formula & symmetry & case & theory & remark & result \\
\hline
KSScTe & R3m & point defect V_K^×, 28-atom cell & PBE & doubtful & net spin moment of the cell 0.229 μB; largest spin moment on one atom 0.016 μB \\
orthorhombic potassium niobate & - & point defect V_Nb^×, 30-atom cell & r²SCAN & - & net spin moment of the cell 1 μB; largest spin moment on one atom 0.333 μB \\
tetragonal strontium magnesium tungstate & - & point defect V_Mg^×, 40-atom cell & r²SCAN & - & net spin moment of the cell 2 μB; largest spin moment on one atom 0.182 μB \\
β-silicon nitride & P6_3/m & point defect Sb_Si, 1 in 12 & mBJ & doubtful & net spin moment of the cell 0.500 μB; largest spin moment on one atom 0.108 μB \\
θ-alumina & - & point defect N_O (site 2 of 3), 1 in 18 & PBE+D3(BJ) & - & net spin moment of the cell 1 μB; largest spin moment on one atom 0.552 μB \\
Zn2PBr & R3m & Si substituting for P, under +1% of biaxial strain in the (0001) plane (on the ordered crystal's own axes), 1 in 7 & vdW-DF & doubtful: the moment doesn't fit the electron count, so bands are partly filled on this k-mesh & net spin moment of the cell 0.554 μB; largest spin moment on one atom 0.133 μB \\
Al3As2Sb & I-4m2 & point defect V_Al^× (next to 4 As), 54-atom cell & PBE+D3(BJ) & doubtful: the moment doesn't fit the electron count, so bands are partly filled on this k-mesh & net spin moment of the cell 1.246 μB; largest spin moment on one atom 0.102 μB \\
Nb2WVO8 & Cmm2 & neutral Nb vacancy (site 2 of 2), 24-atom cell & HSE06 & not the ground state & net spin moment of the cell 3 μB; largest spin moment on one atom 1.328 μB \\
Sr3HfTi2O9 & Cmmm & Bi substituting for Ti, 1 in 4 & r²SCAN & - & net spin moment of the cell 1 μB; largest spin moment on one atom 0.198 μB \\
tetragonal germanium dioxide & - & point defect V_Ge^×, under -2% of biaxial strain in the (001) plane, 24-atom cell & PBE & doubtful: the moment doesn't fit the electron count, so bands are partly filled on this k-mesh & net spin moment of the cell 3.775 μB; largest spin moment on one atom 0.391 μB \\
O3PbS3Sb2 & Cm & point defect V_Sb^×, 27-atom cell & r²SCAN+rVV10 & - & net spin moment of the cell 1 μB; largest spin moment on one atom 0.223 μB \\
α-cristobalite silica & P4_12_12 & point defect Ga_Si, 1 in 8 & LDA & - & net spin moment of the cell 1 μB; largest spin moment on one atom 0.156 μB \\
beta-gallium oxide & - & point defect Sn_Ga (4-fold site), 12.5% Sn & TPSS & doubtful & net spin moment of the cell 0.371 μB; largest spin moment on one atom 0.092 μB \\
ferroelectric lithium tantalate & - & point defect V_Li^×, 40-atom cell & PBE & - & net spin moment of the cell 0.999 μB; largest spin moment on one atom 0.107 μB \\
GeO6Si2 & C2 & point defect Ag_Ge, 1 in 4 & PBE & - & net spin moment of the cell 1 μB; largest spin moment on one atom 0.178 μB \\
WMoS3Se & R3m & Sb substituting for Se, under -1.5% of biaxial strain in the (0001) plane (on the ordered crystal's own axes), 1 in 4 & rSCAN & doubtful: the moment doesn't fit the electron count, so bands are partly filled on this k-mesh & net spin moment of the cell 0.758 μB; largest spin moment on one atom 0.095 μB \\
Al2Ga3N6Sc & Cm & point defect V_Ga^× (site 3 of 3), 36-atom cell & r²SCAN & - & net spin moment of the cell 3.001 μB; largest spin moment on one atom 0.563 μB \\
CaMgFeH6 & F-43m & Al substituting for Fe, 1 in 4 & r²SCAN & doubtful & net spin moment of the cell 0.925 μB \\
2H-AgCoO2 & P63/mmc & neutral Co vacancy, 32-atom cell & vdW-DF-cx & - & net spin moment of the cell 2.986 μB; largest spin moment on one atom 0.538 μB \\
Cd4S3Se & P3m1 & Au substituting for Cd (site 4 of 4), 25% Au & PBEsol & doubtful & net spin moment of the cell 0.051 μB; largest spin moment on one atom 0.018 μB \\
zinc metasilicate & R32 & point defect V_Zn^×, 40-atom cell & PBEsol+D3 & doubtful & net spin moment of the cell 1.925 μB \\
CaLiP & P31m & point defect Mg_Li, 1 in 9 & AM05 & doubtful & net spin moment of the cell 0.393 μB; largest spin moment on one atom 0.026 μB \\
zincblende tin carbide & - & point defect Bi_Sn, 1 in 16 & mBJ & - & net spin moment of the cell 0.926 μB; largest spin moment on one atom 0.130 μB \\
wurtzite aluminum nitride & - & point defect O_N, 1 in 18 & PBE+D4 & doubtful & net spin moment of the cell 0.481 μB; largest spin moment on one atom 0.027 μB \\
Si2N2O & Cmc21 & neutral N vacancy, 30-atom cell & r²SCAN & - & net spin moment of the cell 1 μB; largest spin moment on one atom 0.187 μB \\
Au3NbSSe3 & R3m & point defect Mo_Nb, 1 in 4 & RPBE & - & net spin moment of the cell 0.926 μB; largest spin moment on one atom 0.687 μB \\
tin nitride & P31c & point defect C_N (site 4 of 4), 1 in 16 & PBEsol & - & net spin moment of the cell 1 μB; largest spin moment on one atom 0.504 μB \\
chromium(III) oxychloride & - & point defect Sn_Cr in a sheet, 1 in 8 & PBE+U & - & net spin moment of the cell 20 μB; largest spin moment on one atom 2.993 μB \\
HfTiSi2O8 & I-4m2 & neutral Si vacancy (site 1 of 2), 36-atom cell & vdW-DF-cx & - & net spin moment of the cell 4 μB; largest spin moment on one atom 1.238 μB \\
Ge7Si & Pmm2 & point defect V_Ge^× (site 2 of 5), 32-atom cell & rVV10 & doubtful & net spin moment of the cell 0.215 μB; largest spin moment on one atom 0.017 μB \\
beta-bismuth monoiodide & - & point defect Se_I (site 2 of 2), 1 in 12 & PBE+D3(BJ) & doubtful & net spin moment of the cell 0.214 μB; largest spin moment on one atom 0.031 μB \\
Ba2InTe5Y & P2_1 & point defect V_Ba^× (site 2 of 2), 36-atom cell & HSE03 & doubtful & net spin moment of the cell 1.998 μB \\